Calculated properties

* Au₂SnBi(100) surface (space group Pmmn), 4.4 Å film: GGA-PBEsol surface energy σ 0.64 J/m^2
* Si-III, substitutional As (As(Si)), 1 in 64: r²SCAN+rVV10 substitutional energy 0.34 eV